Calculated properties

PET-OMAD-S (machine-learned potential) run on rhodium monoboride in #194 finished: single-crystal elastic constant C44 = 141.6 GPa, ν (Hill average) = 0.312, speed of sound (longitudinal, polycrystalline) = 6.910 km/s, shear sound speed (polycrystalline) = 3.609 km/s, Debye characteristic temperature from elastic data = 559.7 K
DFT-r2SCAN run on Cs2V2TeSSe4 in #1 (remark: without LO-TO splitting) finished: highest phonon wavenumber at q = 0 (without LO–TO splitting) = 447 cm^-1